With r²SCAN, we obtain for tetragonal BGa₃N₂P₂ (P4̄m2) (on the lattice of Al3BN2P2) a calculated energy band gap of 0.68 eV.
With HLE17, we obtain for MnCo2Ga3 (P4/mmm) (-1.2% biaxial strain in the (110) plane) a calculated energy band gap of 0.00 eV.
Calculations on monoclinic GaIn₃N₃Sb (Pm) with HSE yield a calculated energy band gap of 0.00 eV.
Calculations on K2PtSe2 (Immm) (+1.5% shear strain between [100] and [010]) with HSE yield a calculated energy band gap of 1.99 eV.
Calculations on tetragonal Cr₃V₂ (I4/mmm) (+0.5% biaxial strain in the (110) plane) with HSE yield a calculated energy band gap of 0.00 eV.
Calculations on Rb3NbSeTe3 (R3m) (-1.2% biaxial strain in the (0001) plane) with evGW0@r²SCAN yield a calculated energy band gap of 2.86 eV.
Calculations on tetragonal In₂Mg₆O (P4/mmm) with GGA-PBEsol yield a calculated energy band gap of 0.00 eV.
Calculations on tetragonal GeO₄Zr (I4₁/a) with DSH yield a calculated energy band gap of 7.04 eV.
With RS-DDH+SOC, we obtain for Pb2Sn2HgS5 (Cm) (+0.75% biaxial strain in the (010) plane) a calculated energy band gap of 0.78 eV.
With DD-RSH-CAM, we obtain for CaMn2O8 (P-3m1) a calculated energy band gap of 4.55 eV.
Calculations on rhombohedral Br₆CdK₂Sn (R3) with GW (G₀W₀@r²SCAN) yield a calculated energy band gap of 3.20 eV.
With LDA (VWN), we obtain for tetragonal AsTi₂ (P4/nmm) a calculated energy band gap of 0.00 eV.
With DFT-LDA, we obtain for SnZrSe3Te (P3m1) a calculated energy band gap of 0.00 eV.
Calculations on monoclinic BiCd₂ClI₂Mg (Pm) with r²SCAN yield a calculated energy band gap of 0.43 eV.
Calculations on Ni2SnSb (P-6m2) (+2.4% biaxial strain in the (0001) plane) with PBEsol+DMFT yield a calculated energy band gap of 0.00 eV.
With GGA-PBEsol, we obtain for IrPS (Pmn21) a calculated energy band gap of 1.12 eV.